Crystal  Space group  System  Functional  Remark  Result
an O vacancy with added NH near the interface of amorphous HfO2 on amorphous SiO2  -  1.2 Å into the amorphous HfO2 from interface 1  HISS  one site in one model; a nearby site is lower; a lower state of another sort isn't counted; a lower structure may be missing; the passivant doesn't stay bonded at the defect; includes a wider rearrangement of the stack; an unsure charge correction; its depth differs with its charge; not checked against measurements  NH binding energy Eb (free-radical reference, EF at the a-HfO2 VBM, positive = bound) 12.92 eV
w-aluminum nitride  -  Hf_Al–Be_Al pair, ground-state configuration in each charge state  HSE06  its two charges lie on unlike sites or axes; not checked against measurements  (+/0) thermodynamic transition level above the valence band edge 0.45 eV; pressure coefficient of the energy separation from the VBM up to the (+1/0) level -20 meV/GPa; d[EC − ε(+1/0)]/dP 64 meV/GPa
OH⁻ attack in aqueous solution that breaks the Si–Si bond of Si(OH)-Si at a (111)-type corner of a ten-atom silicon cage passivated with hydrogen  -  plus 3 explicit H2O, etchant conc. 1 M, proceeding associatively  LC-ωPBE-D3(BJ)/SMD//B3LYP-D4  this method missed its lab check  largest free energy barrier at 25 °C measured from the reactants or any preceding minimum 63.1 kJ mol⁻¹; base-10 logarithm of the per-bond Eyring rate in s⁻¹ at 25 °C and an etchant concentration of 1 mol L⁻¹ 1.7
Ru(0001)-(2×2) with 0.25 ML of O in hcp sites  -  Cl atom (in Cl4W; bonded to W, and to 2 Ru of the surface; Cl-W 2.75 Å, Cl-surface Ru 2.52 Å) of reacted WCl6 (split into Cl4W (on O and Ru) and 2 × Cl (on Ru)), coverage = 0.99/nm2  RPBE ΔSCF on r2SCAN+rVV10 geometries  not checked against measurements; other products may be lower  ΔBE(Cl 2p3/2) vs. Cl bonded to W in WCl6(g) (adsorbate-free surface work function Φ added) -2.06 eV
iridium monosilicide  Pnma, No. 62  substrate-free layer, 1.26 nm thick, parallel to the (001) plane, 16 atomic layers thick, terminated on each side by Si 0.89 Å above the next Ir plane before relaxation, current in the [100] direction at 300 K  PBEsol + non-self-consistent spin-orbit coupling on rescaled r2SCAN geometries  not checked against measurements  G_ball/W 3.23 G₀/nm; conductance per unit cross-section in the ballistic limit 0.200 ×10¹⁵ S/m²; Sharvin conductance per unit area relative to the bulk value 1.04; conductivity normalised by its bulk value at the same constant τ 0.733
fluorinated monoclinic HfO2(-111) with a surface F density of 18.3 × 10¹⁴ cm⁻²  -  C atom (bonded to O and W; one of 6 alike) of intact adsorbed W(CO)6, coverage = 0.76/nm2  r2SCAN on r2SCAN+rVV10 geometries  the surface is metastable, as it has a lower form; a bond of the surface opens  initial-state Bader charge of C (no core hole) 0.91 e; Bader charge on C in the core-hole state, including the charge of the hole 0.37 e; number of electrons gained by the adsorbate on core-hole formation from Bader analysis, which overestimates the charge transfer 0.05; range of initial-state C 1s core-level shifts among like atoms (max − min) 0.58 eV
hcp Re bicrystal boundary of symmetric tilt type, GB plane (11-27), tilt axis [1-100]  -  -  LAK + Landauer transport  the same calculation in r2SCAN missed its lab check; may depend on the cell's size  area-normalized resistance 1.10 fΩ m²; average probability of electron reflection 59.9 %; Landauer conductance divided by cross-sectional area 0.5472 ×10¹⁵ S/m²
titanium disilicide  Cmcm, No. 63  Be diffusion via vacancies, substituting for Si, with an Si vacancy partner, cell setting a < c < b  RPBE on r2SCAN geometries  not checked against measurements; activation energies built on it missed their lab check  in-plane migration barrier, (010) plane 1.06 eV; Em (3D), upper bound 1.67 eV; highest transition-state energy among the impurity hops, referenced to the ground-state impurity–vacancy complex 1.06 eV
Ir(acac)(CO) + GeH4 → IrH(GeH3)(acac)(CO) (oxidative addition, gas phase)  -  acac: acetylacetonate  PW6B95-D3(BJ)//ωB97X-D3(BJ)  the same calculation in ωB97M-V missed its lab check on transition metals' reaction enthalpies  H(products) − H(reactants) at 298 K -228.7 kJ mol⁻¹
periclase (magnesium oxide)  -  N_O–B_Mg pair, net charge 0 e  r2SCAN  -  O Bader charge (mean of 2 atoms, 1.9 Å from defect centre) -1.67 e; Mg Bader charge (mean of 2 atoms, 2.1 Å from defect centre) 1.65 e; Mg Bader charge (mean of 2 atoms, 2.5 Å from defect centre) 1.66 e; QTAIM charge of a single O atom 2.7 Å away from the defect centre -1.67 e; O Bader charge (mean of 2 atoms, 2.9 Å from defect centre) -1.64 e; QTAIM charge of a single Mg atom 2.9 Å away from the defect centre 1.67 e
RhF2 adsorbed on the mixed aluminum/rhodium-terminated (110) face of RhAl already covered with 5.9 Al(CH3) species per square nanometer  -  surface cell area 1.01 nm²  RPBE//rev-vdW-DF2  the same calculation in rev-vdW-DF2 missed its lab check on clean surfaces; the layer rearranges into a higher form than its reference, and a lower one may exist  reaction energy of formation from solid rhodium, gaseous HF and gaseous H2 1.01 eV; shift in adsorption energy vs. the clean surface (positive if weaker) 0.95 eV
cleavage of the Ti–O bond by aqueous H2PO4⁻ in the Ti(OH)3-OTi(OH)3 cluster model of TiO2  -  extra explicit waters: 3, etchant: 1 M, path: new group binds to the metal first  ωB97M-V/SMD//B3LYP-D4  this method missed its lab check; includes the metal's uptake of water; the metal may hold too few waters; forms with a further bridge, which can be much lower, were left out  G_rel of the reactant complex (RC) at 25 °C, with the infinitely separated reactants set to zero -12.1 kJ mol⁻¹; Gibbs free energy change from the separated reactants to the bond-intact intermediate bearing a new non-water ligand on the metal center at 25 °C -41.4 kJ mol⁻¹; relative free energy of TS2 at 25 °C (Ti-O cleavage, separated reactants taken as zero) 7.3 kJ mol⁻¹; G_rel of the product complex (25 °C, reference: infinitely separated reactants) -1.3 kJ mol⁻¹
alpha-quartz germania  -  point defect Cd_Ge  HSE06  the host's gap may be too narrow  (-/2-) thermodynamic transition level above the valence band edge 3.10 eV; (-/2-) thermodynamic transition level below the conduction band edge 2.48 eV
clean surface of Al2O3 in the amorphous phase  -  Zn atom (bonded to 2 C, and to O and Al of the surface) of intact adsorbed ZnEt2, coverage = 0.90/nm2  HSE06 ΔSCF on r2SCAN+rVV10 geometries  its lab check passed, but had no case like this; one small patch, and a learned potential made the glass; its calibration, in a metal, may not carry over; at best metastable, as a reacted form is lower; a bond of the surface opens  Zn 2p3/2 BE (vs. E_vac of the adsorbate-free surface, one-point calibration to experiment) 1027.55 eV
dissociation of an isolated FeCl(CO)3 molecule into Fe(CO)3 and Cl⁻ upon capture of a free electron  -  -  CCSD(T)//ωB97X-D3(BJ)  not checked against measurements; some of this molecule's thresholds have a large triples correction; a ground state's spin is unsure; spin-contaminated  thermochemical threshold Eth(0 K) 0.08 eV
polar orthorhombic (Pca21) HfO2 with Mg on 6.25% of the cation sites and W on 6.25% of the cation sites  -  stress-free, one quasi-random Hf28Mg2W2O64 cell, uniform polarization reversal with the polar and spacer layers swapping roles  r2SCAN+rVV10  -  volume per cation at the transition state 34.70 Å3; calculated bandgap (at the transition state) 3.21 eV
bare In0.5Ga0.5As(110) slab  -  etch step *AsH + HBr(g) → Br (on 1 In) + *AsH-H (HBr splitting its H-Br bond; once the site has reacted with 1 HBr), 1.46 nm² surface cell  HSE06-D3(BJ)//r2SCAN+rVV10  not checked against measurements; the alloy is an ordered stand-in  ΔE_ads prior to reaction (< 0 when bound) -0.76 eV; ΔE (separated reactants → product) -0.61 eV
a bilayer of GaSe-type GaInTe2 (Te-Ga-In-Te from the bottom) on GaSe-type GaInTe2 (Te-In-Ga-Te from the bottom) in AbbA AbbA stacking  -  sites lettered from the bottom, anions in capitals  rev-vdW-DF2  not checked against measurements; sensitive to the choice of valence shells  total energy minus that of the AbbA BccB stacking sequence 100.02 meV per unit cell; interlayer separation measured between the facing planes of atoms 4.215 Å
V_O near the a-HfO2/a-Al2O3 interface  -  site in the amorphous HfO2 film, 4.1 Å off interface 1, CN = 3 (Hf)  HSE06  one site in one model; the glass itself may hold the carrier; this method missed its lab check  0/-1 CTL referenced to the VBM of amorphous HfO2 4.95 eV; trap depth below the conduction band of amorphous HfO2, 0/-1 transition 0.60 eV; 0/-1 CTL referenced to the VBM of amorphous Al2O3 5.12 eV; trap depth below the conduction band of amorphous Al2O3, 0/-1 transition 0.32 eV; -1/-2 CTL referenced to the VBM of amorphous HfO2 5.09 eV; trap depth below the conduction band of amorphous HfO2, -1/-2 transition 0.46 eV
SiO2 film on Si3N4  -  Si atom (bonded to 1 O at 1.62 Å and 3 N at 1.73 to 1.79 Å; bonded to the added O; 3.1 Å into the amorphous Si3N4 from the interface) at interstitial O (charge 0; 2.9 Å into the amorphous Si3N4 from the interface) in a stack  r2SCAN ΔSCF on HSE06 geometries  atoms' shifts narrowly missed their lab check; one small model of the interface; atoms move off their sites; the frozen core made Si's shifts 12% too large in test molecules  Si 2p core-level shift with respect to the mean binding energy in the interior of a-Si3N4 without the defect 0.67 eV
zircon (ZrSiO4)  -  point defect N_i  HSE06  a lower state may be missing; this method missed its lab check on levels  photoluminescence linewidth at 300 K for recombination of a conduction-band electron with the defect in charge state 0 0.89 eV
layered hexagonal (held flat) Al0.75Sc0.25N with C on 4.17% of the anion sites and O on 4.17% of the anion sites  -  stress-free, one quasi-random Al36Sc12C2N44O2 cell  PBEsol  not checked against measurements  energy relative to the wurtzite-type (B4) structure 78.3 meV per formula unit
gaseous InH(NH3)  -  name: amminehydridoindium  binary-encounter-Bethe (BEB) theory on G0W0 levels//ωB97X-D3(BJ)  not checked against measurements  Maxwellian electron-impact ionization rate coefficient at Te = 2 eV 1.3e-15 m³/s; Maxwellian electron-impact ionization rate coefficient at Te = 3 eV 5.9e-15 m³/s; Maxwellian electron-impact ionization rate coefficient at Te = 5 eV 2.4e-14 m³/s; Maxwellian electron-impact ionization rate coefficient at Te = 10 eV 8.5e-14 m³/s
Al(CH3CH(CH2)CH3)3F* → Al(CH3CH(CH2)CH3)2F* + CH3CH(CH2)CH3* on the Al/Ru-terminated RuAl(110) surface  -  -  RPBE//rev-vdW-DF2  this method puts whole depositions too far uphill  reaction energy relative to isolated adsorbed species, without coadsorbate interactions -1.03 eV
ethanol adsorbed on clean Cu(110)  -  0.93 intact molecules per nm²  r2SCAN+rVV10  -  closest bonding distance of adsorbate O to surface Cu 2.08 Å; largest change in d(C–O) from the free to the adsorbed molecule 0.024 Å; largest change in d(O–H) from the free to the adsorbed molecule 0.011 Å
CaF2  Fm-3m  Ga migration by the vacancy mechanism, path: the lowest for long-range travel, on Ca's site, paired with a vacancy of Ca, charge -1  r2SCAN  a rival form or path lies close; not checked against measurements  migration volume (positive if pressure raises the barrier) 8.0 Å3; lowest slope of migration energy vs. tensile biaxial strain in the (001) plane among hop orientations -121 meV/%; dE_m/dε for in-plane biaxial strain, (001) plane (ε > 0 in tension, max. over orientations) 41 meV/%; lower limit over orientations of the slope of hopping barrier versus tensile strain, uniaxial loading along [110] -91 meV/%; largest (most positive) strain coefficient of the migration energy among orientations, under uniaxial tension along [110] 112 meV/%
4H-silicon carbide  -  point defect Pd_C, 4H polytype, C(h) site, q = 0  HSE06 (partly with r2SCAN force constants) + T-matrix  not checked against measurements; from a small supercell, whose images affect the defect strongly  lowest resonance frequency of phonon scattering from scattering phase shifts, sharp and broad resonances alike 3.4 THz
non-crystalline In-Zn oxide of metal composition In:Zn = 1:2  -  O atom (neighbours Zn at 1.92 Å (which has 4 O), Zn at 1.97 Å (4 O), Zn at 1.99 Å (4 O), In at 2.22 Å (6 O); 3.55 Å from the defect) at an O vacancy (charge 0; the missing O was bonded to 4 Zn; nearest metals Zn at 1.6 Å, Zn at 1.7 Å, Zn at 1.8 Å, Zn at 2.4 Å and Zn at 3.4 Å), spectral broadening 1 eV, measured ZnO peak used as the energy calibration standard  r2SCAN with a full core hole  not checked against measurements; a learned potential made the glass  cross section at the 1st of 2 maxima in the O K-edge NEXAFS spectrum 0.98 Mb; cross section at the 2nd of 2 maxima in the O K-edge NEXAFS 0.88 Mb
NbAl3  I4/mmm  dissolved Ca, rich limits set by the pure elements or spontaneous vacancies, ignoring other compounds  r2SCAN  this method missed its lab check  activation energy for Al-vacancy-mediated diffusion at equilibrium under Nb-rich conditions, referenced to the most stable site 3.30 eV; activation energy for Al-vacancy-mediated diffusion at equilibrium under Al-rich conditions, referenced to the most stable site 5.68 eV
bare (100) surface of TiN  -  ordered monolayer of the thiol C6H5F9S (R-SH → RS* + ½ H2, R = 1H,1H,2H,2H-perfluorohexyl), 2.8 × 10¹⁴ molecules/cm², 1 per cell  rev-vdW-DF2  not checked against measurements  per-molecule reaction energy ΔEr (from the uncoated surface and gaseous reactant, ΔEr < 0 favorable) -1.61 eV; reaction energy per unit area relative to the uncoated surface and gas-phase molecules (negative = favorable) -4.5 eV/nm²; WF of the uncoated surface 3.20 eV
Al-doped rutile TiO2 with 2 Al replacing Ti and 1 O vacancy per 8 formula units  -  film orientation: (101), in-plane lattice: clamped to MoO2, space group: P1, configuration: lowest in energy found, axes: ideal rutile cell  r2SCAN+rVV10  not checked against measurements; the film keeps a shear from its dopants' order  cell parameter a 4.614 Å; lattice parameter b 4.849 Å; cell length c 2.911 Å
H/Si(001)-(2×1) (fully covered apart from the reacting sites)  -  band of the Si-Cl stretch of Cl bonded to Si (one mode per cell) at the reacting site before the step Cl* + H* → HCl(g) (with one atom from each of two neighbouring top atoms that aren't dimerised (SiH-Cl and GeH-H); each site atom also has an outer H), cell area 2.4 nm²  r2SCAN+rVV10  -  avg. bond length (stretching bonds) 2.072 Å; Cartesian interatomic force constant along the bond 13.7 eV/Å²